{"formula": "a-InGaZnO4 (cooling rate 3 K/ps)", "case": "Zn atom (bonded to 4 O; 3.59 Å from the defect) at interstitial H (charge +1; as a hydroxyl; nearest metals Zn at 2.4 Å, In at 2.7 Å, Zn at 2.9 Å, Ga at 3.0 Å and Zn at 3.0 Å)", "xc": "HSE06 on r2SCAN geometries", "remark": "such values missed their lab check; a learned potential made the glass; includes a lasting rearrangement of the glass", "C_Q (e²qQ/h) of ⁶⁷Zn [MHz]": 26.3}
{"formula": "OH-terminated α-cristobalite SiO2(101) bearing 4.9 single Si–OH groups per square nanometer", "case": "Al atom (in C4H10AlO4; bonded to O and C, and to 2 O of the surface) of the adsorbed product of the step O-AlMe(OiPr)* + O3 → O-AlMe(OCMe2-OOOH)* (earlier: AlMe2(OiPr) monomer binds at O-H and loses Me as CH4), adsorbate coverage of 0.61 per nm²", "xc": "r2SCAN ΔSCF on r2SCAN+rVV10 geometries", "remark": "not checked against measurements; the product may have lower forms", "Al 2p3/2 CLS (ref. Al bonded to O and 2 C in gas-phase DMAI) [eV]": 0.11, "initial-state part of the Al 2p3/2 shift (relative to Al bonded to O and 2 C in gaseous AlMe2(OiPr)) [eV]": 0.71, "final-state (screening) part of the Al 2p3/2 shift (relative to Al bonded to O and 2 C in gaseous AlMe2(OiPr)) [eV]": -0.60}